Calculations on Br2 I1 Tl3 (P-3m1) with r²SCAN shifted to the HSE06 gap + spin-orbit coupling yield a n_∞ of 2.34, an electronic contribution to the dielectric constant of 5.48, a refractive index at a wavelength of 589 nm of 2.57, a double refraction at long wavelengths of 0.006, a birefringence (λ = 589 nm) of 0.008 and a direct absorption onset at α = 1 μm⁻¹ of 2.38 eV.
Calculations on Ag1 Bi1 F6 Fr2 (Fm-3m) with r²SCAN shifted to the HSE06 gap yield a n_∞ of 1.69, an electronic contribution to the dielectric constant of 2.85, a refractive index at a wavelength of 589 nm of 1.71, a reciprocal dispersive power of 37, a direct absorption onset at α = 1 μm⁻¹ of 5.22 eV and a theoretical onset energy in excess of the band gap E_g of 0.85 eV.
With r²SCAN+rVV10 shifted to the HSE06 gap, we obtain for Nb2SiSe4 (P21/c) a n_∞ of 3.80, an electronic contribution to the dielectric constant of 14.5, a refractive index at a wavelength of 589 nm of 4.04, a double refraction at long wavelengths of 1.241, a birefringence (λ = 589 nm) of 1.340 and a direct absorption onset at α = 1 μm⁻¹ of 0.60 eV.
Calculations on Bi1 Cl6 K1 (P1) with r²SCAN+rVV10 shifted to the HSE06 gap yield a n_∞ of 2.02, an electronic contribution to the dielectric constant of 4.09, a refractive index at a wavelength of 589 nm of 2.14, a double refraction at long wavelengths of 0.537, a birefringence (λ = 589 nm) of 0.705 and a reciprocal dispersive power of 9.8.
Calculations on cobalt ultraphosphate (P2_1/c) with r²SCAN+U shifted to the HSE06 gap yield a n_∞ of 1.58, an electronic contribution to the dielectric constant of 2.48, a refractive index at a wavelength of 589 nm of 1.59, a double refraction at long wavelengths of 0.039, a birefringence (λ = 589 nm) of 0.040 and a reciprocal dispersive power of 75.
With r²SCAN+U shifted to the HSE06 gap, we obtain for Cr2 O15 P5 (P2/c) a n_∞ of 2.23, an electronic contribution to the dielectric constant of 4.97, a refractive index at a wavelength of 589 nm of 1.58, a double refraction at long wavelengths of 1.014, a birefringence (λ = 589 nm) of 0.260 and a direct absorption onset at α = 1 μm⁻¹ of 0.66 eV.
With r²SCAN shifted to the HSE06 gap, we obtain for O5 S1 Sb1 (P-1) a n_∞ of 1.93, an electronic contribution to the dielectric constant of 3.73, a refractive index at a wavelength of 589 nm of 2.03, a double refraction at long wavelengths of 0.330, a birefringence (λ = 589 nm) of 0.462 and a reciprocal dispersive power of 11.
Calculations on H2Te2S4 (P1) with r²SCAN+rVV10 shifted to the HSE06 gap yield a n_∞ of 2.79, an electronic contribution to the dielectric constant of 7.79, a refractive index at a wavelength of 589 nm of 3.32, a double refraction at long wavelengths of 0.668, a birefringence (λ = 589 nm) of 1.038 and a direct absorption onset at α = 1 μm⁻¹ of 2.21 eV.
Calculations on Cl1 La1 Se1 (Pnma) with r²SCAN+rVV10 shifted to the HSE06 gap yield a n_∞ of 2.49, an electronic contribution to the dielectric constant of 6.19, a refractive index at a wavelength of 589 nm of 2.65, a double refraction at long wavelengths of 0.082, a birefringence (λ = 589 nm) of 0.117 and a direct absorption onset at α = 1 μm⁻¹ of 2.90 eV.
With r²SCAN+rVV10 shifted to the HSE06 gap, we obtain for C24H12B2N4S4 (P-1) a n_∞ of 2.21, an electronic contribution to the dielectric constant of 4.89, a double refraction at long wavelengths of 1.179, a birefringence (λ = 589 nm) of 2.283, a direct absorption onset at α = 1 μm⁻¹ of 1.34 eV and a theoretical onset energy in excess of the band gap E_g of 0.26 eV.
With r²SCAN+rVV10 shifted to the HSE06 gap, we obtain for Br1 Cl1 I2 Li4 (Pmn2_1) a n_∞ of 1.75, an electronic contribution to the dielectric constant of 3.05, a refractive index at a wavelength of 589 nm of 1.78, a double refraction at long wavelengths of 0.013, a birefringence (λ = 589 nm) of 0.015 and a reciprocal dispersive power of 33.
With r²SCAN+rVV10 shifted to the HSE06 gap, we obtain for Br2 Cl2 Ge1 K2 (I4/mmm) a n_∞ of 2.07, an electronic contribution to the dielectric constant of 4.30, a refractive index at a wavelength of 589 nm of 2.39, a double refraction at long wavelengths of 0.186, a birefringence (λ = 589 nm) of 0.537 and a direct absorption onset at α = 1 μm⁻¹ of 1.93 eV.
Experiment gives Na2SO4 (orthorhombic, Fddd) a refractive index of 1.484. Experiment gives Na2SO4 (thenardite, Fddd) a size of the birefringence of 0.013. With r²SCAN shifted to the HSE06 gap, we obtain for phase II sodium sulphate a n_∞ of 1.52, an electronic contribution to the dielectric constant of 2.31, a refractive index at a wavelength of 589 nm of 1.53, a double refraction at long wavelengths of 0.007, a birefringence (λ = 589 nm) of 0.007 and a reciprocal dispersive power of 84.
With r²SCAN+rVV10 shifted to the HSE06 gap, we obtain for As1 Sb1 Sr2 Zn1 (Cmc2_1) a n_∞ of 3.17, an electronic contribution to the dielectric constant of 10.1, a refractive index at a wavelength of 589 nm of 3.68, a double refraction at long wavelengths of 0.044, a birefringence (λ = 589 nm) of 0.257 and a direct absorption onset at α = 1 μm⁻¹ of 1.06 eV.
With r²SCAN shifted to the HSE06 gap, we obtain for YCuSnSe3 (P21/m) a n_∞ of 3.11, an electronic contribution to the dielectric constant of 9.66, a refractive index at a wavelength of 589 nm of 3.67, a double refraction at long wavelengths of 0.234, a birefringence (λ = 589 nm) of 0.594 and a direct absorption onset at α = 1 μm⁻¹ of 2.14 eV.
With r²SCAN+U+rVV10 shifted to the HSE06 gap, we obtain for Cl5 Fr2 Mn1 (I4mm) a n_∞ of 1.76, an electronic contribution to the dielectric constant of 3.10, a refractive index at a wavelength of 589 nm of 1.91, a double refraction at long wavelengths of 0.132, a birefringence (λ = 589 nm) of 0.207 and a direct absorption onset at α = 1 μm⁻¹ of 2.32 eV.
With r²SCAN+rVV10 shifted to the HSE06 gap, we obtain for Br4 Cs1 K1 Tl2 (P2/m) a n_∞ of 1.87, an electronic contribution to the dielectric constant of 3.50, a refractive index at a wavelength of 589 nm of 1.93, a double refraction at long wavelengths of 0.012, a birefringence (λ = 589 nm) of 0.014 and a reciprocal dispersive power of 21.
With r²SCAN shifted to the HSE06 gap, we obtain for FrAlF4·2H2O (C2/c) a n_∞ of 1.46, an electronic contribution to the dielectric constant of 2.13, a refractive index at a wavelength of 589 nm of 1.47, a double refraction at long wavelengths of 0.016, a birefringence (λ = 589 nm) of 0.016 and a reciprocal dispersive power of 100.
Calculations on C30H26F8S2 (P-1) with r²SCAN+rVV10 shifted to the HSE06 gap yield a n_∞ of 1.83, an electronic contribution to the dielectric constant of 3.36, a refractive index at a wavelength of 589 nm of 1.92, a double refraction at long wavelengths of 0.491, a birefringence (λ = 589 nm) of 0.617 and a reciprocal dispersive power of 10.
With r²SCAN+rVV10 shifted to the HSE06 gap, we obtain for C11H12ClFN2O2 (P-1) a n_∞ of 1.74, an electronic contribution to the dielectric constant of 3.02, a refractive index at a wavelength of 589 nm of 1.78, a double refraction at long wavelengths of 0.404, a birefringence (λ = 589 nm) of 0.453 and a reciprocal dispersive power of 23.
Calculations on O9 Ti1 V3 (Cc) with r²SCAN+U shifted to the HSE06 gap yield a n_∞ of 2.26, an electronic contribution to the dielectric constant of 5.11, a refractive index at a wavelength of 589 nm of 2.93, a double refraction at long wavelengths of 0.120, a birefringence (λ = 589 nm) of 0.613 and a direct absorption onset at α = 1 μm⁻¹ of 1.74 eV.
With r²SCAN shifted to the HSE06 gap, we obtain for Li3CmSe3 (R-3) a n_∞ of 2.21, an electronic contribution to the dielectric constant of 4.90, a refractive index at a wavelength of 589 nm of 2.31, a double refraction at long wavelengths of 0.013, a birefringence (λ = 589 nm) of 0.015 and a reciprocal dispersive power of 16.
With r²SCAN+rVV10 shifted to the HSE06 gap, we obtain for Ac1 Br2 Na1 O1 (P4/nmm) a n_∞ of 1.85, an electronic contribution to the dielectric constant of 3.44, a refractive index at a wavelength of 589 nm of 1.89, a double refraction at long wavelengths of 0.026, a birefringence (λ = 589 nm) of 0.026 and a reciprocal dispersive power of 39.
With r²SCAN shifted to the HSE06 gap, we obtain for Ag1 As1 Ca1 (Pnma) a n_∞ of 3.57, an electronic contribution to the dielectric constant of 12.7, a refractive index at a wavelength of 589 nm of 4.32, a double refraction at long wavelengths of 0.146, a birefringence (λ = 589 nm) of 1.145 and a direct absorption onset at α = 1 μm⁻¹ of 0.50 eV.
With r²SCAN+rVV10 shifted to the HSE06 gap, we obtain for Cs1 H3 Rb2 (P-3m1) a n_∞ of 1.65, an electronic contribution to the dielectric constant of 2.72, a refractive index at a wavelength of 589 nm of 1.70, a double refraction at long wavelengths of 0.002, a birefringence (λ = 589 nm) of 0.002 and a reciprocal dispersive power of 16.
Calculations on Al2GeO4(OH)2 (C2/c) with r²SCAN shifted to the HSE06 gap yield a n_∞ of 1.68, an electronic contribution to the dielectric constant of 2.82, a refractive index at a wavelength of 589 nm of 1.69, a double refraction at long wavelengths of 0.029, a birefringence (λ = 589 nm) of 0.029 and a reciprocal dispersive power of 71.
As measured, Na2 O11 Si4 Zr1 (C2/c) has a refractive index of 1.623 (monoclinic, at 589 nm) and a size of the birefringence of 0.02 (vlasovite). Calculations on Na2 O11 Si4 Zr1 (C2/c) with r²SCAN shifted to the HSE06 gap yield a n_∞ of 1.60, an electronic contribution to the dielectric constant of 2.55, a refractive index at a wavelength of 589 nm of 1.61, a double refraction at long wavelengths of 0.019, a birefringence (λ = 589 nm) of 0.021 and a reciprocal dispersive power of 59.
With r²SCAN+U shifted to the HSE06 gap, we obtain for Ba1 F4 Mo1 O1 (Pbcm) a n_∞ of 1.92, an electronic contribution to the dielectric constant of 3.69, a refractive index at a wavelength of 589 nm of 1.86, a double refraction at long wavelengths of 0.523, a birefringence (λ = 589 nm) of 0.643 and a direct absorption onset at α = 1 μm⁻¹ of 1.80 eV.
Calculations on double perovskite strontium copper tellurate with r²SCAN shifted to the HSE06 gap yield a n_∞ of 1.96, an electronic contribution to the dielectric constant of 3.83, a refractive index at a wavelength of 589 nm of 2.01, a double refraction at long wavelengths of 0.057, a birefringence (λ = 589 nm) of 0.069 and a reciprocal dispersive power of 25.
Calculations on Br9 Cd2 Mn1 Rb3 (P-3m1) with r²SCAN+U+rVV10 shifted to the HSE06 gap yield a n_∞ of 1.89, an electronic contribution to the dielectric constant of 3.56, a refractive index at a wavelength of 589 nm of 1.95, a double refraction at long wavelengths of 0.001, a birefringence (λ = 589 nm) of 0.002 and a direct absorption onset at α = 1 μm⁻¹ of 3.07 eV.
Calculations on K3 Nd1 S6 Tb2 (C2/m) with r²SCAN+rVV10 shifted to the HSE06 gap yield a n_∞ of 2.17, an electronic contribution to the dielectric constant of 4.69, a refractive index at a wavelength of 589 nm of 2.27, a double refraction at long wavelengths of 0.112, a birefringence (λ = 589 nm) of 0.141 and a reciprocal dispersive power of 15.
With r²SCAN+rVV10 shifted to the HSE06 gap, we obtain for C7H7ClCoN2O4 (C2/c) a n_∞ of 1.65, an electronic contribution to the dielectric constant of 2.72, a refractive index at a wavelength of 589 nm of 1.67, a double refraction at long wavelengths of 0.215, a birefringence (λ = 589 nm) of 0.226 and a reciprocal dispersive power of 54.